r²SCAN ΔSCF on r²SCAN+rVV10 geometries gives a Sc atom (bonded to 11 C, and to O of the surface) of intact adsorbed Sc(MeCp)3 on hydroxylated α-cristobalite SiO2(101) (single silanols, 4.9 OH/nm²) (coverage = 0.61/nm2) (remark: its lab check passed, but had no case like this; partly dissociated, with a bond stretched by over 18%; its calibration, in a metal, may not carry over; less sure for a transition metal in a compound) a Sc 2p3/2 BE (vs. E_vac of the adsorbate-free surface, one-point calibration to experiment) of 404.86 eV.